First-principles data

Q: What does BEEF-vdW give for NbBr5 [P-1, #2]?
A: The formation energy is -0.9 eV/atom.
Experiment gives NbBr5 (phase not stated) a formation enthalpy of -556.5 kJ/mol (298 K).

Task: estimate the BLYP result for C15 HfV2.
Answer: formation energy 0.0 eV/atom

Q: What does optB88-vdW give for Nb3Ir [Pm-3n]?
A: The formation energy is -0.4 eV/atom.

Q: What does vdW-DF3-opt2 give for Ba2GdInSe5 [Cmc21]?
A: The formation energy is -1.7 eV/atom.

Q: What does optB86b-vdW give for HoCoO3 [Pnma, #62]?
A: The formation energy is -2.5 eV/atom.

Q: What does vdW-DF3-opt2 give for kyawthuite (BiSbO4) [C2/c]?
A: The formation energy is -1.5 eV/atom.

Task: estimate the r2SCAN0 result for Cs3As [P63cm].
Answer: formation energy -0.4 eV/atom

Q: What does rev-vdW-DF2 give for SrB4O7 [Pmn21]?
A: The formation energy is -2.8 eV/atom.
In the lab, it shows a formation enthalpy of -3332.6 kJ/mol (orthorhombic, 298 K).